With r2SCAN+rVV10//rev-vdW-DF2, we obtain for CCCHCCHO adsorbed on Cu(111) (remark: the same calculation in rev-vdW-DF2 missed its lab check) a formation energy (against CH4(g), H2O(g) and H2(g)) of 9.09 eV.

Calculations on Sc(MeCp) adsorbed on Al/Sc-terminated Al3Sc(111) with RPBE//rev-vdW-DF2 (remark: the same calculation in rev-vdW-DF2 missed its lab check) yield a formation energy (against Sc(s), CH4(g) and H2(g)) of 5.36 eV.

With RPBE//rev-vdW-DF2, we obtain for Ti(CH3CH(CH2)CH3)I3 adsorbed on Al-terminated γ-TiAl(110) (remark: the same calculation in rev-vdW-DF2 missed its lab check) a formation energy (against Ti(s), CH4(g), HI(g) and H2(g)) of -0.79 eV.

Calculations on an O vacancy near the interface of amorphous Al2O3 on bixbyite In2O3(001) (1.9 Å into the amorphous Al2O3 from interface 2, at a site bonded to 3 Al, Fermi level at the VBM of bixbyite In2O3, against O2 molecules) with HSE06 (remark: one site in one model; not checked against measurements) yield a formation energy (charge +1) of 2.07 eV and a formation energy (charge 0) of 5.89 eV.